DFT results

* interstitial H in amorphous Ga-Zn oxide (Ga:Zn = 1:5), mean over sites: HISS (remark: a learned potential made the glass; not checked against measurements; some of its traps are shallow in r2SCAN, and may ionise in a larger cell) E(OH beside 2 trapped e⁻) − E(hydride) at charge -1 0.15 eV
* interstitial H in a non-crystalline In-Ga-Zn mixed oxide (In:Ga:Zn = 1:4:1 by moles of metal), mean value over the sites: DD-PBE0 (remark: a learned potential made the glass; not checked against measurements; some of its traps are shallow in r2SCAN, and may ionise in a larger cell) E(OH beside 2 trapped e⁻) − E(hydride) at charge -1 -0.33 eV
* a-In2O3 with interstitial H, mean value over the sites: HSE06 (relaxed in HSE06) (remark: a learned potential made the glass; not checked against measurements; some of its traps are shallow in r2SCAN, and may ionise in a larger cell) E(OH beside 2 trapped e⁻) − E(hydride) at charge -1 -0.70 eV
* interstitial H in a non-crystalline In-Ga-Zn mixed oxide (In:Ga:Zn = 4:2:3 by moles of metal), mean value over the sites: HSE06 (relaxed in HSE06) (remark: a learned potential made the glass; not checked against measurements; some of its traps are shallow in r2SCAN, and may ionise in a larger cell) E(OH beside 2 trapped e⁻) − E(hydride) at charge -1 -0.46 eV
* interstitial H in a non-crystalline In-Ga-Zn mixed oxide (In:Ga:Zn = 2:2:1 by moles of metal), mean value over the sites: r²SCAN (remark: a learned potential made the glass; not checked against measurements; some of its traps are shallow in r2SCAN, and may ionise in a larger cell) E(OH beside 2 trapped e⁻) − E(hydride) at charge -1 -0.51 eV
* interstitial H in a non-crystalline In-Ga-Zn mixed oxide (In:Ga:Zn = 2:1:3 by moles of metal), mean value over the sites: DD-PBE0 (remark: a learned potential made the glass; not checked against measurements; some of its traps are shallow in r2SCAN, and may ionise in a larger cell) E(OH beside 2 trapped e⁻) − E(hydride) at charge -1 -0.49 eV
* interstitial H in a non-crystalline In-Ga-Zn mixed oxide (In:Ga:Zn = 4:1:1 by moles of metal), mean value over the sites: HISS (remark: a learned potential made the glass; not checked against measurements; some of its traps are shallow in r2SCAN, and may ionise in a larger cell) E(OH beside 2 trapped e⁻) − E(hydride) at charge -1 -0.30 eV
* interstitial H in amorphous In-Ga-Zn oxide (In:Ga:Zn = 2:1:2), mean over sites: HISS (remark: a learned potential made the glass; not checked against measurements; some of its traps are shallow in r2SCAN, and may ionise in a larger cell) E(OH beside 2 trapped e⁻) − E(hydride) at charge -1 -0.34 eV
* interstitial H in a non-crystalline In-Ga-Zn mixed oxide (In:Ga:Zn = 1:1:4 by moles of metal), mean value over the sites: r²SCAN (remark: a learned potential made the glass; not checked against measurements; some of its traps are shallow in r2SCAN, and may ionise in a larger cell) E(OH beside 2 trapped e⁻) − E(hydride) at charge -1 -0.37 eV
* a-Ga2O3 with interstitial H, mean value over the sites: HISS (remark: a learned potential made the glass; not checked against measurements; some of its traps are shallow in r2SCAN, and may ionise in a larger cell) E(OH beside 2 trapped e⁻) − E(hydride) at charge -1 -0.03 eV
* H interstitial in low-density amorphous InGaZnO4 (5.24 g/cm³), mean value over the sites: r²SCAN (remark: a learned potential made the glass; not checked against measurements; some of its traps are shallow in r2SCAN, and may ionise in a larger cell) E(OH beside 2 trapped e⁻) − E(hydride) at charge -1 -0.59 eV
* a-In-Ga-O (In:Ga = 1:5) containing an H_i defect, mean value over the sites: HSE06 (remark: a learned potential made the glass; not checked against measurements; some of its traps are shallow in r2SCAN, and may ionise in a larger cell) E(OH beside 2 trapped e⁻) − E(hydride) at charge -1 -0.30 eV
* interstitial H in amorphous In-Zn oxide (In:Zn = 1:5), mean over sites: HSE06 (remark: a learned potential made the glass; not checked against measurements; some of its traps are shallow in r2SCAN, and may ionise in a larger cell) E(OH beside 2 trapped e⁻) − E(hydride) at charge -1 -0.19 eV